r²SCAN+U+rVV10 predicts that CrCsO2 (space group Pna21, No. 33) has a heat of formation of -1.85 eV atom⁻¹.